DFT results

Ag3As11 (space group Cm) was studied in HSE06, where its lowest zone-centre optic mode frequency (negative when imaginary) equals 38.47 cm-1.
TaNb3Ni2 (space group Amm2) was studied in PBEsol, where its atomic volume equals 15.1 Å3/atom.